First-principles data

* the gas-phase reaction CCl4 → CCl3 + Cl: PBE0-D3(BJ) R(C-Cl_LG) in the reactant, LG = leaving group 1.763 angstrom, total Wiberg-Mayer bond index to the leaving ligand 0.99, compliance-based force constant of the bond that breaks 270 N/m, net Bader charge on the leaving group in the reactant -0.13 e, bond snapping energy (electronic, unrelaxed fragments) 312 kJ/mol
* gas-phase reaction CFCl3 → CFCl2 + Cl: PBE0-D3(BJ) R(C-Cl_LG) in the reactant, LG = leaving group 1.760 angstrom, total Wiberg-Mayer bond index to the leaving ligand 1.00, compliance-based force constant of the bond that breaks 282 N/m, net Bader charge on the leaving group in the reactant -0.13 e, bond snapping energy (electronic, unrelaxed fragments) 330 kJ/mol